Within r²SCAN+rVV10, ZrCp(NMe2)3 adsorbed on chlorinated monoclinic HfO2(-111), with 2.3 terminal Cl and 6.9 bridging Cl per nm² (coverage 0.76 per nm², intact) is found to have a d_min(H_ads···Hf_surf), nonbonded of 3.38 Å, a maximum adsorption-induced Zr–C bond length change of -0.073 Å, a maximum adsorption-induced Zr–N bond length change of 0.027 Å and a maximum adsorption-induced C–H bond length change of -0.014 Å.